Simulation summary

* Ho2O2(CN2) [P-3m1], negative charge carriers (e⁻): HSE06 S (300 K, doping 1e+18 cm⁻³) -452 μV K⁻¹, S (300 K, doping 1e+19 cm⁻³) -259 μV K⁻¹, S (300 K, doping 1e+20 cm⁻³) -98 μV K⁻¹, S (300 K, doping 1e+21 cm⁻³) -26 μV K⁻¹
* MgHf2O5 [Cmcm], holes: r²SCAN+SOC S (300 K, doping 1e+18 cm⁻³) 626 μV K⁻¹, S (300 K, doping 1e+19 cm⁻³) 428 μV K⁻¹, S (300 K, doping 1e+20 cm⁻³) 235 μV K⁻¹, S (300 K, doping 1e+21 cm⁻³) 80 μV K⁻¹
* Ba2Ca2Bi2Se [I4/mmm], holes: r²SCAN+SOC (remark: The undoped crystal's own electrons and holes change the coefficient by 10 μV/K or more up to 10¹⁸ per cm³ at 600 K and up to 10¹⁹ at 900 K, and the second set's often at heavier doping and lower temperature too. Those values hang on the gap, and on giving electrons and holes the same relaxation time. r2SCAN usually makes a gap too narrow. HSE06 gives these bands a gap of 0.45 eV) S (300 K, doping 1e+18 cm⁻³) 400 μV K⁻¹, S (300 K, doping 1e+19 cm⁻³) 218 μV K⁻¹, S (300 K, doping 1e+20 cm⁻³) 77 μV K⁻¹, S (300 K, doping 1e+21 cm⁻³) 12 μV K⁻¹
* CuBeGaSe3 [Cm], electrons: r²SCAN+SOC S (300 K, doping 1e+18 cm⁻³) -280 μV K⁻¹, S (300 K, doping 1e+19 cm⁻³) -135 μV K⁻¹, S (300 K, doping 1e+20 cm⁻³) -75 μV K⁻¹
* Rb2PtTe2 [Immm], electrons: r²SCAN+SOC (remark: The undoped crystal's own electrons and holes change the coefficient by 10 μV/K or more up to 10¹⁸ per cm³ at 900 K, and the second set's often at heavier doping and lower temperature too. Those values hang on the gap, and on giving electrons and holes the same relaxation time. r2SCAN usually makes a gap too narrow. HSE06 gives these bands a gap of 1.57 eV) S (300 K, doping 1e+18 cm⁻³) -583 μV K⁻¹, S (300 K, doping 1e+19 cm⁻³) -386 μV K⁻¹, S (300 K, doping 1e+20 cm⁻³) -194 μV K⁻¹, S (300 K, doping 1e+21 cm⁻³) -41 μV K⁻¹
* MnAlSi [I4mm], holes: r²SCAN+SOC (remark: The undoped crystal's own electrons and holes change the coefficient by 10 μV/K or more up to 10¹⁸ per cm³ at 600 K and up to 10¹⁹ at 900 K, and the second set's often at heavier doping and lower temperature too. Those values, of which some even have their sign reversed, hang on the gap, and on giving electrons and holes the same relaxation time. HSE06 gives these bands a gap of 2.00 eV) S (300 K, doping 1e+18 cm⁻³) 631 μV K⁻¹, S (300 K, doping 1e+19 cm⁻³) 433 μV K⁻¹, S (300 K, doping 1e+20 cm⁻³) 237 μV K⁻¹, S (300 K, doping 1e+21 cm⁻³) 64 μV K⁻¹
* CaO2 [C2/c], electrons: r²SCAN+SOC S (300 K, doping 1e+18 cm⁻³) -660 μV K⁻¹, S (300 K, doping 1e+19 cm⁻³) -462 μV K⁻¹, S (300 K, doping 1e+20 cm⁻³) -268 μV K⁻¹, S (300 K, doping 1e+21 cm⁻³) -97 μV K⁻¹
* Na5ReO6 [C2/m], holes: r²SCAN+SOC (remark: The holes are so heavy that they may hop rather than move in bands, which the calculation assumes) S (300 K, doping 1e+18 cm⁻³) 872 μV K⁻¹, S (300 K, doping 1e+19 cm⁻³) 674 μV K⁻¹, S (300 K, doping 1e+20 cm⁻³) 476 μV K⁻¹, S (300 K, doping 1e+21 cm⁻³) 278 μV K⁻¹
* Ba2PrSbO6 [Fm-3m], negative charge carriers (e⁻): r²SCAN+SOC S (300 K, doping 1e+18 cm⁻³) -374 μV K⁻¹, S (300 K, doping 1e+19 cm⁻³) -188 μV K⁻¹, S (300 K, doping 1e+20 cm⁻³) -97 μV K⁻¹, S (300 K, doping 1e+21 cm⁻³) -48 μV K⁻¹
* GaAl2As3 [Cc], holes: HSE06+SOC S (300 K, doping 1e+18 cm⁻³) 490 μV K⁻¹, S (300 K, doping 1e+19 cm⁻³) 299 μV K⁻¹, S (300 K, doping 1e+20 cm⁻³) 127 μV K⁻¹, S (300 K, doping 1e+21 cm⁻³) 44 μV K⁻¹
* BaAg2GeSeS3 [Cm], holes: r²SCAN+SOC (remark: The undoped crystal's own electrons and holes change the coefficient by 10 μV/K or more up to 10¹⁸ per cm³ at 900 K, and the second set's often at heavier doping and lower temperature too. Those values hang on the gap, and on giving electrons and holes the same relaxation time. r2SCAN usually makes a gap too narrow. HSE06 gives these bands a gap of 1.44 eV) S (300 K, doping 1e+18 cm⁻³) 414 μV K⁻¹, S (300 K, doping 1e+19 cm⁻³) 223 μV K⁻¹, S (300 K, doping 1e+20 cm⁻³) 75 μV K⁻¹, S (300 K, doping 1e+21 cm⁻³) 34 μV K⁻¹
* AgC5O3NH4S [C2], electrons: HSE06+SOC S (300 K, doping 1e+18 cm⁻³) -722 μV K⁻¹, S (300 K, doping 1e+19 cm⁻³) -524 μV K⁻¹, S (300 K, doping 1e+20 cm⁻³) -325 μV K⁻¹, S (300 K, doping 1e+21 cm⁻³) -128 μV K⁻¹